crystal; symmetry; method; shear modulus [GPa]; elastic modulus (E) [GPa]
1212-type Cu₂O₇Sr₂TlY; -; r2SCAN; 67; 172
thorium nitride chloride (ThNCl); P4/nmm; r2SCAN+rVV10; 48; 124
Co2Sn13; P-1; r2SCAN; 24; 62
As₂CoNi; P3̄m1; r2SCAN; 65; 172
Sc2Au; Pnma; PBEsol; 32; 87
CaTi₆₃; Fmm2; r2SCAN; 51; 132
alpha-Ge₂Hg₃K₂S₈; -; r2SCAN; 11; 28
B₄ThW; Cmmm; r2SCAN+rVV10; 204; 475
Ag₃STe; P3̄; r2SCAN+rVV10; 20; 53
In₂OSc₆; Fm3̄m; r2SCAN+rVV10; 44; 113
Ga₄LiY; P6̄m2; r2SCAN+rVV10; 57; 134
ZnAl2Se4; I-4; r2SCAN; 28; 69